DFT results

CrTiHfN3 (space group P3m1, no. 156) by PW91 → electronic DOS in a window of about ±0.4 eV centered on the Fermi energy 0.326 states/eV per atom, largest atomic spin magnetic moment 2.057 Bohr magnetons
Ge5C7 (space group Cm, no. 8), (010)-plane biaxial strain: -2.25% by DFT (LDA) → electronic DOS in a window of about ±0.4 eV centered on the Fermi energy 0.132 states/eV per atom